DFT results

We ran MS2 on tetragonal KCuSe in P4/nmm (remark: doubtful) and found that its hole mass (harmonic mean over directions) is 0.436 m_e. When rhombohedral VZrCN in R3m (uniaxially strained by -1% along [0001]) is calculated with r2SCAN meta-GGA, the volume is 10.6 Å³ per atom. When tetragonal InAl₄P₄As in I4̄ is calculated with MACE-MPA-0 (machine-learned potential) (remark: without LO-TO splitting), the highest zone-center phonon is 411 cm⁻¹. We ran PBEsol+DMFT on trigonal VW₂Se₆ in P3̄1m and found that its largest lasting moment of a d shell in the paramagnet is 0.398 μB, its largest instantaneous moment of a d shell is 1.935 μB and its mass enhancement of the quasiparticles is 1.200. When Ge6SnTe8 in R-3 is calculated with HSE06 hybrid DFT, the calculated smallest direct gap is 0.499 eV. When rhombohedral MgLaPd₂ in R3̄m is calculated with DFT-LDA, the density of states within about 0.2 eV of the Fermi level is 0.469 states/eV per atom and the mean Fermi velocity is 5.125 10⁵ m/s. We ran HSE06+D3 on orthorhombic fluorine (F) in Fmmm and found that its volume is 15.9 Å³ per atom. We ran PET-OMat-S (machine-learned potential) on Ba2AgCu4Sb3 in P-4m2 and found that its formation energy is -0.41 eV per atom. When Au2ZnSiS3Se in Cm is calculated with r2SCAN meta-GGA, the volume is 22.5 Å³ per atom. We ran HSEsol+SOC on Ta2PtAl3 in R-3m and found that its volume is 15.1 Å³ per atom. We ran r²SCAN+rVV10 on monoclinic PbGe₃Se₆ in Pm (under +6.75% shear between [100] and [010]) and found that its calculated band gap is 0.00 eV. When cubic cadmium oxide (CdO) in Fm3̄m ((001) plane strained biaxially by +1.6%, remaining dimensions unchanged) is calculated with SevenNet-l3i5 (machine-learned potential), the energy relative to the unstrained cell is 5.789 meV/atom and the mean in-plane stress, positive in tension is 4.042 GPa.